[r2SCAN on r2SCAN+rVV10 geometries] clean Ir(111), surface Ir atom (bonded to 9 Ir, and to Mo of the adsorbate; 0.1 Å above the adsorbate-free surface's top heavy atom) beside reacted MoOCl4 (split into Cl3MoO (on Ir) and Cl (on Ir)), 0.98 nm⁻² coverage (remark: other products may be lower): net Bader charge of the iridium atom in the ground state = -0.25 e, atoms-in-molecules (AIM) charge on Ir with the core vacancy present and its charge counted = -0.39 e